Simulation summary

At the r²SCAN level, Ir₂Re [Cmcm, No. 63] shows a CIELAB lightness L* of 82, an a* value of 0.00, a b* value of -1 and a C* (CIELAB color) of 1.